Calculated properties

With PBEsol, we obtain for MnBeZn2S4 (space group I-42m) a calculated band gap of 1.1 eV.
With LDA, we obtain for Bi2Si2O7 (space group C2/m, no. 12) (biaxial ε∥ = +0.5%, (001) plane) a calculated band gap of 2.2 eV.
Calculations on Ga2Al2BaO7 (space group P63/m, no. 176) (pressure: 3 GPa) with r2SCAN+rVV10+SOC yield a calculated band gap of 4.8 eV.
Calculations on Cu2Mg2Ba3As4 (space group P-3m1, no. 164) (+1% [11-20] uniaxial strain) with HSE06 yield a calculated band gap of 0.9 eV.